{"formula": "fluorosilicate glass (SiOF) with 7 atomic percent fluorine (model composition Si₃₆F₈O₆₈)", "case": "reaction Si-O + H2S → Si-SH + H-O of one molecule with one Si-O bond, at one Si–O bond (1.62 Å) chosen for its low-lying transition state, where the attacked Si has 1 F and 3 O neighbors and the leaving O has 2 Si neighbors and a bond angle of 122°", "xc": "rev-vdW-DF2 on r²SCAN+rVV10 geometries", "remark": "barely checked against measurements; the glass is a bond-switching model; probably about 0.2 eV too low, to judge by coupled cluster on molecules", "TS energy (relative to the isolated molecule and bare glass) [eV]": 1.29, "ΔE‡ relative to the molecule's lowest minimum beside the bond [eV]": 1.25}
{"formula": "gaseous SiCpH", "case": "name: (cyclopentadienyl)hydridosilicon", "xc": "binary-encounter-Bethe (BEB) theory on G0W0 levels//ωB97X-D3(BJ)", "remark": "not checked against measurements", "electron energy E_max at peak ionization cross section [eV]": 65}
{"formula": "surface step Si₂H₆* + Cl* → SiH₃SiH₂* + HCl* on the Si-terminated Mo₃Si(110) surface carrying 8.9 preadsorbed Cl per nm²", "case": "lateral cell area: 1.35 nm²", "xc": "rev-vdW-DF2", "remark": "this method missed its lab check on clean surfaces' barriers; an adsorbed state may be short-lived; the layer rearranges into a higher form than its reference, and a lower one may exist; the barrier may be too high, as the path starts above the reactants' lowest state; the surface itself rearranges", "activation barrier from reactants adsorbed at infinite separation [eV]": 1.66}
{"formula": "bare (110) face of GaAs", "case": "C atom (bonded to 3 H and C; one of 4 alike) of intact adsorbed Si(OEt)4, 0.74 nm⁻² coverage", "xc": "PBEsol ΔSCF on r²SCAN+rVV10 geometries", "remark": "not checked against measurements", "C 1s CLS referenced to C bonded to 3 H and C in the free Si(OEt)4 molecule [eV]": -0.09}
{"formula": "Al₇BN₈", "sg": "Cm", "case": "point defect Liᵢ, ordered compound, μi set to the pure elements", "xc": "r²SCAN with HSE06 band edges", "remark": "a lower state may be missing; not checked against measurements", "defect formation energy at mid-gap [eV]": 0.59, "equilibrium charge state for a mid-gap Fermi level [e]": 1}
{"formula": "amorphous GeO2", "case": "reaction Ge-O + NH3 → Ge-NH2 + H-O of one molecule with one Ge-O bond, at one 1.77 Å bond picked as typical, with the attacked Ge bonded to 4 O, and the leaving O to 2 Ge at an angle of 113° to the bond", "xc": "PBE0-D3(BJ) on r²SCAN+rVV10 geometries", "remark": "barely checked against measurements; a learned potential made the glass; other bonds change too; probably about 0.2 eV too low, to judge by coupled cluster on molecules; the attacked bond doesn't fully break", "TS energy (relative to the isolated molecule and bare glass) [eV]": 1.15}
{"formula": "polar o-ZrO₂ co-doped on the cation sublattice with Al (3.12%) and V (3.12%)", "case": "unstressed, one Zr₃₀AlVO₆₄ special quasi-random structure, single-domain, long axis labelled 1, positive 3 along the polarization relative to the fluorite parent phase", "xc": "DFT (LDA)", "remark": "not checked against measurements", "d33 [pm/V]": -3.0, "d31 [pm/V]": -3.1, "d32 [pm/V]": -3.0, "d15 [pm/V]": -3.7, "d24 [pm/V]": 13.5, "thin-film piezoelectric coefficient d33,f along c, substrate-clamped [pm/V]": -5.04}
{"formula": "vacuum-separated HfO₂ (101) slab containing 4 cation planes and constructed from the non-centrosymmetric orthorhombic structure (space group Pca2_1)", "case": "P ∥ c, 1×2 cell, 1 O²⁻ moved (P− face → P+ face) per 73 Å²", "xc": "HSE06 on r²SCAN+rVV10 geometries", "remark": "not checked against measurements; the bare film is only metastable; it may have no barrier to the lower form; only metastable", "energy change ΔE on adding charges to the faces of the bare film, per pair (negative if exothermic) [eV]": -0.603, "ionization energy shift with respect to the bare film (referenced to the bulk band edge, average of both faces) [eV]": 0.55}
{"formula": "amorphous SiO₂ slab bearing 4.1 OH per square nanometer of surface", "case": "band of the Si-O stretch of OH bonded to Si (mixed with the bend of OH bonded to Si; motion of the slab's own bonds; one mode per cell) at the reacting site after the step O-H* + (O)2MoCl3* → (O)3MoCl2* + HCl (earlier: MoCl5 binds at O-H and loses Cl as HCl, then the grafted group loses Cl as HCl to another O-H), A_cell = 1.5 nm²", "xc": "DFT (PBEsol)", "remark": "one small patch, and a learned potential made the glass; the product may have lower forms", "mean length of the bonds involved in the stretch [Å]": 1.619}
{"formula": "gas-phase dissociation MnCp(CO)2(NH3)⁻ (in loosely held pieces) → MnCp(CO)(NH3)⁻ (as loosely held pieces) + CO", "xc": "ωB97M-V//ωB97X-D3(BJ)", "remark": "not checked against measurements; the double hybrid and the other functionals disagree; spin-contaminated", "dissociation energy D_0 [eV]": 1.60}
{"formula": "W-substitutional Ca in freestanding ML 2H-WSe₂", "xc": "hybrid DFT (HSE06)", "remark": "the spin is unsure; such sites, shapes and spins missed their lab check", "total spin magnetization for charge state 0 [μB]": 2}
{"formula": "a-InGaZnO (In:Ga:Zn = 1:1:4)", "case": "Zn atom (with a share of the trapped electrons; neighbours O at 1.98, 2.04 and 2.13 Å; nearest metal Ga at 2.56 Å; 1.64 Å from the defect) at an O vacancy with one H 2.1 Å away (charge -1; as H on metal; the missing O was bonded to 1 Ga and 2 Zn; the metals nearest to the vacant site are Ga at 1.5 Å, Zn at 1.6 Å, Zn at 1.9 Å, Ga at 3.3 Å and Zn at 3.4 Å)", "xc": "DFT (r2SCAN)", "remark": "such values missed their lab check; a learned potential made the glass; it may ionize in a larger cell; metals trap two of the electrons, and in HSE06 such forms are almost never as stable as charge +1", "⁶⁷Zn NMR quadrupolar coupling parameter C_Q [MHz]": -18.3, "ηQ": 0.82}
{"formula": "amorphous In-Ga oxide (In:Ga = 1:2)", "case": "O atom (bonded to 2 In and 2 Ga; 3.52 Å from the defect) at an O vacancy with one H 2.7 Å away (charge -1; as H on metal; the missing O was bonded to 1 In and 2 Ga; the metals nearest to the vacant site are Ga at 0.8 Å, In at 2.3 Å, Ga at 2.8 Å, Ga at 3.2 Å and Ga at 3.5 Å)", "xc": "DFT (r2SCAN)", "remark": "not checked against measurements; a learned potential made the glass; metals trap two of the electrons, and in HSE06 such forms are almost never as stable as charge +1; without the cell's charged background, about 0.2 eV higher per unit of positive charge; with the core hole its sign may differ", "initial-state oxygen 1s core-electron binding energy minus its mean value in the film without defects [eV]": -0.34, "initial-state O 1s core-level binding energy shift relative to the same atom in the defect-free structure [eV]": 0.08}
{"formula": "the aqueous cleavage of the Ti-N bond of Ti(OH)3-NHTi(OH)3 (a cluster model of the oxidised surface of a nitride of Ti) by acetic acid", "case": "3 further explicit waters, etchant at 1 mol/L, a path on which the metal first binds the new group", "xc": "ωB97M-V/C-PCM//B3LYP-D4", "remark": "this method missed its lab check; the metal has fewer neighbors than in many solids, so may react far more easily than its film; the metal may hold too few waters; ωB97M-V's barriers on metals are below measured ones; forms with a further bridge, which can be much lower, were left out", "effective activation Gibbs energy at 25 °C (maximum rise above the lowest preceding minimum, reactants included) [kJ/mol]": 27.4, "log10(k_Eyring/s⁻¹) per bond at 25 °C with 1 mol/L etchant": 8.0}
{"formula": "Ge(111) whose top-layer Ge atoms each carry one F", "case": "etch step (*Ge)3GeF + HCl(g) → (*Ge)2GeClF + *GeH (HCl breaking the Ge-Ge back bond), A = 1.25 nm² per surface cell", "xc": "transition-state theory on ωB97M-V//r²SCAN+rVV10", "remark": "r2SCAN+rVV10 missed its lab check on barriers", "base-10 logarithm of the forward rate per unoccupied site in s⁻¹, from the gas at 1 Torr, 25 °C": -24.9, "base-10 logarithm of the forward rate per unoccupied site in s⁻¹, from the gas at 1 Torr, 250 °C": -13.1, "base-10 logarithm of the forward rate per unoccupied site in s⁻¹, from the gas at 1 Torr, 600 °C": -6.6, "log10 of the surface reaction rate constant in s⁻¹ at 25 °C, from the adsorbed state": -17.7}
{"formula": "amorphous In-Zn-O with In:Zn = 1:2", "case": "O atom (bonded to 3 In; 2.86 Å from the defect) at an O vacancy holding two H (charge 0; as two H on metals; the missing O was bonded to 2 In and 2 Zn; nearest metals Zn at 1.9 Å, In at 2.4 Å, Zn at 2.6 Å, In at 2.8 Å and Zn at 3.0 Å)", "xc": "DFT (r2SCAN)", "remark": "not checked against measurements; a learned potential made the glass; with the core hole its sign may differ", "initial-state oxygen 1s core-electron binding energy minus its mean value in the film without defects [eV]": -0.51, "initial-state O 1s core-level binding energy shift relative to the same atom in the defect-free structure [eV]": -0.03}
{"formula": "wurtzite AlN", "case": "V_N–Be_Al, total spin moment of 0 μB in the 0 charge state and 1 μB in the -1 charge state", "xc": "DD-r²SCAN", "remark": "such barriers missed their lab check, and real ones can be far lower", "activation barrier for capture of an electron at charge 0, Marcus model [eV]": 0.01}
{"formula": "bare (110) face of In₀.₅Ga₀.₅As", "case": "C atom (bonded to 2 O and C) of intact adsorbed acetic acid, 0.69 nm⁻² coverage", "xc": "r²SCAN on r²SCAN+rVV10 geometries", "remark": "the alloy is an ordered stand-in", "ground-state QTAIM charge of C [e]": 1.58}
{"formula": "interstitial carbon near the 4H-SiC(1-100)/SiO₂ interface", "case": "5.1 Å into the amorphous SiO2 from interface 2, bonded to 1 O + 1 Si at charge +2, bonded to 1 O + 2 Si at charge -2, Fermi level at the VBM of 4H-SiC, against graphite", "xc": "DFT (r2SCAN)", "remark": "one site in one model; includes a wider rearrangement of the stack; not checked against measurements", "defect formation energy in charge state 0 [eV]": 3.96}
{"formula": "polar orthorhombic (Pca21) HfO2 with La on 3.12% of the cation sites and H on 1.56% of the anion sites", "case": "stress-free, one quasi-random Hf31LaO63H cell, uniform polarization reversal with the polar and spacer layers swapping roles", "xc": "DFT (r2SCAN)", "remark": "not checked against measurements", "reaction energy of polarization switching, E_final − E_initial, without dopant rearrangement [meV per formula unit]": 15.0, "spontaneous polarization Ps (half the switched charge along c) [μC cm⁻²]": 50.1}
{"formula": "amorphous In-Ga-O with In:Ga = 2:1", "case": "In atom (bonded to 5 O; 2.97 Å from the defect) at an O vacancy with one H 4.4 Å away (charge +1; as H on metal; the missing O was bonded to 1 In and 2 Ga; the metals nearest to the vacant site are Ga at 2.1 Å, Ga at 2.5 Å, In at 2.7 Å, In at 3.1 Å and Ga at 3.2 Å)", "xc": "DFT (r2SCAN)", "remark": "such values missed their lab check, which had only other elements; a learned potential made the glass", "QCC C_Q for In-115 [MHz]": 264, "ηQ": 0.37}
{"formula": "MoI₄* → MoI₃* + I* on Mo(110) precovered with 10.7 O/nm²", "case": "lateral cell area: 1.12 nm²", "xc": "harmonic transition-state theory on r²SCAN+rVV10//rev-vdW-DF2", "remark": "the same calculation in rev-vdW-DF2 missed its lab check on clean surfaces' barriers; the layer rearranges into a higher form than its reference, and a lower one may exist; it may split as it lands; the layer has a lower arrangement that the search missed; the saddle has no imaginary mode on a rigid slab; may be too fast, as any rise to the separated fragments isn't counted", "log10 kf(200 °C) in s⁻¹": 2.3, "log10 kf(300 °C) in s⁻¹": 4.1, "log10 kf(400 °C) in s⁻¹": 5.4}
{"formula": "Si self-diffusion along the Σ9 (221)[1-10] symmetric tilt grain boundary in diamond-cubic Si", "case": "charge 0", "xc": "DD-PBE0", "remark": "not checked against measurements; not relaxed in its magnetic state", "activation energy difference relative to bulk diffusion, along the easiest direction [eV]": -0.93}
{"formula": "hydroxylated α-Al₂O₃(0001) surface with 15.3 bridging OH groups per nm²", "case": "band of the symmetric Al-C stretch of CH3 bonded to Al (3 modes per cell) at the reacting site after the step O-SiMe3* + Al2Me6 → O-Al2Me5* + SiMe4 (earlier: SiMe3(NMe2) binds at O-H and loses NMe2 as HNMe2), A_cell = 1.4 nm²", "xc": "r²SCAN+rVV10", "remark": "such values missed their lab check in r2SCAN+rVV10; the product may have lower forms; less sure, as it couples to atoms that were held", "ω_harm (lowest mode of the band) [cm-1]": 509, "position of the band's highest-lying mode in the harmonic approximation [cm-1]": 547}
{"formula": "an adlayer of CN on Al-terminated D023-ZrAl3(110)", "case": "1.47 nm² cell", "xc": "rev-vdW-DF2", "remark": "not checked against measurements", "E_f/adsorbate (mean) at 0.7 per nm², gas references CH₄, NH₃ and H₂ [eV]": 1.96, "E_f/adsorbate (mean) at 2.7 per nm², gas references CH₄, NH₃ and H₂ [eV]": 1.96}
{"formula": "InAl₃As₄", "sg": "P-43m", "case": "point defect Pdᵢ, atomically ordered alloy", "xc": "DFT (r2SCAN)", "remark": "the spin is unsure; a lower state may be missing", "number of unpaired spins in charge state +1": 1, "number of unpaired spins in charge state 0": 0.0, "m_loc(Pd), q = +1, PAW-sphere projection [μB]": 0.33}
{"formula": "reactant-side complex (gas-phase insertion, MoO₂Cl₂ + GeH₂ → MoO₂(GeH₂Cl)Cl)", "case": "multiplicity: singlet", "xc": "ωB97X-D3(BJ)", "S − ΣS(free reactants) at 298 K, 1 bar [J/(mol K)]": -156.3, "r_Mo–H (extra reactant–reactant bond) [Å]": 1.89, "Mayer bond order of the additional Mo–H bond between the two reactants": 0.50, "r_O–Ge (extra reactant–reactant bond) [Å]": 1.94, "Mayer bond order of the additional O–Ge bond between the two reactants": 0.61, "Hirshfeld charge of the first reactant fragment [e]": -0.12}
{"formula": "AlClI₃* on Al-terminated NiAl(100)", "xc": "RPBE//rev-vdW-DF2", "remark": "the same calculation in rev-vdW-DF2 missed its lab check; an adsorbate has partly split; some starts fell apart, so it may be short-lived", "reaction energy to form it from solid aluminum and gaseous HCl, HI and H₂ [eV]": -6.14}
{"formula": "monoclinic ZrO₂", "case": "Mg_Zr–Cl_O, charge 0, spin 1/2, on the O site with 3 Zr at a mean 2.09 Å, about C1 symmetry, nucleus: O with 3 Zr at 2.05 to 2.13 Å, 2.69 Å from the atom with the most spin", "xc": "hybrid DFT (HSE06)", "remark": "this charge is never the stable one", "¹⁷O A_iso [MHz]": -6.04, "¹⁷O anisotropic hfi parameter (A∥ − a)/2 [MHz]": -5.37, "¹⁷O quadrupole coupling constant [MHz]": -0.97, "quadrupolar asymmetry parameter ηQ": 0.69, "integrated spin magnetization in the atom's Voronoi volume [electrons]": 0.029, "net s-electron spin within the atom's projector augmented-wave sphere [electrons]": 0.001}
{"formula": "amorphous-phase ZrF₄", "case": "reaction Zr(OCH3)3* + F* → Zr vacancy + ZrF(OCH3)3(g) at a top Zr atom (originally bonded to 6 F), A = 1.39 nm² per surface cell", "xc": "HSE06-D3(BJ)//r²SCAN+rVV10", "remark": "not checked against measurements; a state may be metastable; one site of one small amorphous model", "etch product desorption energy [eV]": 3.54}
{"formula": "hydroxylated TiO₂ (anatase) (001), 4.7 terminal OH/nm^2", "case": "reaction O-H* + O-Ti(C5H5)(NMe2)2* → (O)2Ti(C5H5)(NMe2)* + HNMe2 (later ligand exchange; following O-H* + TiCp(NMe2)3 → O-Ti(C5H5)(NMe2)2* + HNMe2; the grafted Ti is bonded to one O of the surface), lateral cell area of 1.28 nm²", "xc": "ωB97M-V//r²SCAN+rVV10", "remark": "not checked against measurements", "reaction energy including product desorption [eV]": 0.02, "ΔE_rxn (adsorbed products, before desorption) [eV]": 0.02, "desorption energy of the gaseous product [eV]": 0.00}
{"formula": "Cu", "sg": "Fm-3m", "case": "cleavage through a sheet of S on Cu sites in the (100) plane, 3.92 S per nm² or 1 per 4 primitive cells of the plane, neutral cell, cut between atomic planes 1.79 Å apart", "xc": "r²SCAN+rVV10 on r²SCAN geometries", "remark": "not checked against measurements", "change in the work of rigid separation from the pure host value, per sulfur atom [eV]": -1.39, "peak cohesive stress in unrelaxed cleavage, approximated by the stress at r2SCAN's peak-stress opening [GPa]": 19.0, "peak traction change Δσ_max/σ_max,0 relative to the pure crystal (estimated at the r²SCAN peak opening) [%]": -24.9}